First-principles data

RPBE run on NbTaAlScO₈ in Cm, No. 8 (remark: doubtful: it includes the strain energy of another functional's geometry) finished: mixing energy relative to Al₂TaNbO₈ and Sc₂TaNbO₈ in the Cm structure = 27.83 meV/atom